r2SCAN+rVV10 run on anatase TiO2:Ce (3 Ce_Ti per 8 f.u.), one quasi-random cell, stress-free, space group P1 (remark: not checked against measurements; the anatase cell is probably only metastable; the anatase cell is partly reconstructed; functionals give different forms of the anatase cell; the relaxation didn't fully converge) finished: O-projected weight of the valence band edge = 0.91, Ti-projected weight of the valence band edge = 0.07, Ce-projected weight of the conduction band edge = 0.98
r2SCAN+rVV10 run on AlCl3 on hydroxyl-covered wurtzite ZnO (10-10) with μ1-OH, bridging OH and H2O densities of 3.0, 3.0 and 3.0 nm⁻², respectively, coverage 0.75 per nm², intact (remark: a bond of the surface opens) finished: shortest Cl_ads–Zn_surf bond distance = 2.58 angstrom, shortest Al_ads–O_surf bond distance = 1.84 angstrom, shortest donor-H-to-acceptor distance in O-H···Cl hydrogen bonds from the surface = 2.22 angstrom, maximum adsorption-induced Al–Cl bond length change = 0.250 angstrom
r2SCAN meta-GGA run on copper [Fm-3m], Zn-N pair (Zn on Cu's site and interstitial N), 108-site supercell, 3.16 Å apart, sharing 3 host neighbours, N beside 6 Cu finished: relaxation volume change ΔV_rel on pairing = -0.2 Å³, maximum displacement d_max of the host atoms = 0.13 angstrom, partial charge on zinc from Bader analysis = 0.28 e, nearest Zn–Cu separation = 2.52 angstrom, distance of the zinc atom from its nominal lattice position = 0.05 angstrom, partial charge on nitrogen from Bader analysis = -1.21 e
DD-PBE0 on HSE06 geometries run on 4H-silicon carbide, complex of a substitutional B impurity at the Si site and a substitutional O impurity at the C site, 4H polytype, charge 0, spin 1/2, on the hexagonal site of C and the quasi-cubic site of Si, about Cs symmetry, nucleus: Si with 4 C at 1.88 to 1.92 Å, 2.63 Å from the atom with the most spin (remark: the isotropic part lacks core polarization) finished: isotropic hyperfine constant a(²⁹Si) = -8.53 MHz, ²⁹Si dipolar hyperfine coupling T (A∥ = a_iso + 2T) = -2.33 MHz
r2SCAN+rVV10 run on short-circuited TaN(111)/Pca2_1-Hf0.5Zr0.5O2(001)/TaN(111) heterostructure with each electrode terminated by its N plane, 8 cation planes thick, ordered alloy, rock-salt TaN strained to fit the film, abrupt single-domain model, polarization counted from cubic fluorite, polarity named as it started, at the interface that the polarization points toward (remark: not checked against measurements; the film didn't stay uniform, so its phase and any polarization are only the starting ones; an electrode reconstructed; the film reconstructed here) finished: number of contacts from film Hf to electrode N, normalized by interface area = 8.8 per nm², smallest interatomic separation between film-side Hf and electrode-side N = 2.18 angstrom, average length of interfacial contacts between Hf atoms of the film and N atoms of the electrode = 2.45 angstrom, number of contacts from film Zr to electrode Ta, normalized by interface area = 12.6 per nm², smallest interatomic separation between film-side Zr and electrode-side Ta = 2.98 angstrom, average length of interfacial contacts between Zr atoms of the film and Ta atoms of the electrode = 3.53 angstrom
rev-vdW-DF2 on r2SCAN+rVV10 geometries run on amorphous Si36F8O68 representing fluorosilicate glass (SiOF) with 7 at.% F, one He atom, at one cell's lowest site, centred 3.01 Å from the nearest atom of the undisturbed glass, closest contact He to F 3.01 Å (remark: not checked against measurements; the glass is a bond-switching model) finished: solution energy (relative to the free gas, negative if bound) = -0.06 eV
r2SCAN meta-GGA run on amorphous In-Ga-Zn oxide (In:Ga:Zn = 1:1:2), Ga atom (with a share of the trapped electrons; neighbours O at 1.89, 1.92 and 1.93 Å; nearest metal Ga at 2.47 Å; 1.39 Å from the defect) at an O vacancy (charge 0; the missing O was bonded to 2 Ga and 1 Zn; nearest metals Ga at 1.4 Å, Ga at 1.4 Å, Zn at 2.1 Å, In at 3.1 Å and Zn at 3.2 Å) (remark: a learned potential made the glass) finished: s-electron gain inside the atomic sphere vs. the same atom with no defect = 0.12
scalar-relativistic PBE0 run on isolated neutral Li–N atom pair, lowest electronic state found, relative to the separate atoms (remark: not checked against measurements) finished: interaction potential at an internuclear distance of 1.2 Å = 1.918 eV, interaction potential at an internuclear distance of 1.3 Å = 0.364 eV, interaction potential at an internuclear distance of 1.4 Å = -0.576 eV, interaction potential at an internuclear distance of 1.5 Å = -1.105 eV
HSE06 hybrid DFT run on SrIn [Fdd2], r2SCAN structure, axes c < a < b (remark: its Fermi surface is small, so slight doping could change this greatly) finished: G/A (ballistic) across (001) = 0.0337 ×10¹⁵ S/m², G/A (ballistic) across (100) = 0.0557 ×10¹⁵ S/m², G/A (ballistic) across (010) = 0.0416 ×10¹⁵ S/m², G/A (ballistic) across (110) = 0.0542 ×10¹⁵ S/m², G/A (ballistic) across (101) = 0.0457 ×10¹⁵ S/m², G/A (ballistic) across (011) = 0.0349 ×10¹⁵ S/m²
HSE06 hybrid DFT run on interstitial hydrogen near the interface between amorphous Al2O3 and the underlying amorphous In3GaZn2O8, 0.2 Å into the amorphous Al2O3 from interface 2, bonded to 1 O at charge +1, bonded to 1 Ga at charge -1, Fermi level at the VBM of amorphous In3GaZn2O8, against H2 molecules (remark: one site in one model; not checked against measurements) finished: ΔHf (q = +1) = -3.31 eV, ΔHf (q = -1) = 3.77 eV
RPBE//r2SCAN+rVV10 run on fluorinated bixbyite In2O3(111), with 3.4 F per nm², ligand transfer F* + Sn(acac)2 → acac* + SnF(acac), which hands acac to a top In atom (originally bonded to 3 O and 3 F), 1.78 nm² cell (remark: r2SCAN+rVV10 missed its lab check on barriers; a higher saddle may lie on the way; a lower path may exist; the barrier may be largely the molecule's release from another site; the product has a lower form) finished: overall energy barrier, desorption included (largest energy rise from any state to any later state) = 1.97 eV
PBEsol + Boltzmann transport with a constant mean free path run on SrAg5 [P6/mmm], r2SCAN structure (remark: the same calculation in r2SCAN missed its lab check) finished: single-band carrier concentration at 295 K from the absolute value of the mean RH = 3.89 ×10²² cm⁻³, Hall mobility per nanometre of carrier mean free path (T = 295 K) = 1.35 cm² V⁻¹ s⁻¹
r2SCAN ΔSCF run on a-InGaZnO (In:Ga:Zn = 2:2:1), O atom (of a hydroxyl; neighbours Zn at 2.01 Å (which has 4 O), In at 2.14 Å (6 O), In at 2.54 Å (6 O); H at 0.981 Å; 0.98 Å from the defect) at interstitial H (charge -1; as a hydroxyl; nearest metals Zn at 2.5 Å, In at 2.7 Å, Zn at 2.7 Å, In at 3.0 Å and Ga at 3.1 Å) (remark: a learned potential made the glass; metals trap two of the electrons, and in HSE06 such forms are almost never as stable as charge +1; without the cell's charged background, about 0.2 eV higher per unit of positive charge) finished: O 1s core-level binding energy shift relative to the O average in the defect-free film = 1.39 eV
B2GP-PLYP-D3(BJ)//ωB97X-D3(BJ) run on unimolecular gas-phase decomposition of MoF5(SH) to MoF5 + SH (remark: not checked against measurements) finished: ΔE_diss(0 K) = 1.47 eV
RPBE//r2SCAN+rVV10 run on otherwise clean GaAs(111)B-2×2, reaction Cl* → Cl(g) (desorption of a radical) at a surface As adatom, a neighbouring As bears nothing, 1.66 nm² cell (remark: not checked against measurements) finished: energy cost of desorption = 1.38 eV
ωB97M-V//ωB97X-D3(BJ) run on gaseous C5Me5H, name: pentamethylcyclopentadiene finished: cation relaxation energy (E_relaxed − E_neutral geometry) = -0.21 eV